Calculated properties

GGA-PBEsol gives NaBaPtH5 (Imm2) a total magnetic moment per atom of 0.00 μ_B/atom.

r²SCAN predicts that scandium titanium nitride (ScTi2N3) (P63/mmc) has a total magnetic moment per atom of 0.00 μ_B/atom.

r²SCAN gives sodium lithium aluminum telluride (NaLiAl2Te4) (I-4) a total magnetic moment per atom of 0.00 μ_B/atom.

vdW-DF3-opt2 predicts that HgNH2Br (Pmma) has a total magnetic moment per atom of 0.00 μ_B/atom.

r2SCAN+rVV10 predicts that CsAsO2 (Cc) has a total magnetic moment per atom of 0.00 μ_B/atom.

r2SCAN+D4 predicts that Te6O11Cl2 (P21) has a total magnetic moment per atom of 0.00 μ_B/atom.

r²SCAN gives Mg5Pd8Pt11 (P4/mmm) a total magnetic moment per atom of 0.00 μ_B/atom.

r²SCAN gives Cr2SeS (C2) a total magnetic moment per atom of 0.00 μ_B/atom.